a mean-field microkinetic model on optB88-vdW//rev-vdW-DF2 (worse than guessing on published processes) predicts that thermal ALD of CoSi2 on Si-terminated CoSi2(111) from CoCp(CO)2, then SiH4, then H2 (doses: 10 Pa for 2 s then 100 Pa for 10 s then 100 Pa for 10 s, with 5 s purges) (remark: this model missed its lab check; growth from the precursor alone may be false; the model has no sink for the precursor's carbon, so any that stays limits growth) has an ALD window start temperature (temperature scan 50 to 400 °C) of 325 °C.
PBEsol on rescaled r²SCAN geometries gives a free-standing (110) slab, 0.36 nm thick, of Al$_2$Sc (Fd$\bar{3}$m, cubic) (3-layer slab, Al-terminated on both sides) a highest atom-resolved magnetic moment of 0.12 μ_B, a lowest signed atom-resolved magnetic moment (positive along the largest moment) of 0.00 μ_B and a net magnetic moment per 8-atom cell (sum of atomic moments) of 0.24 μ_B.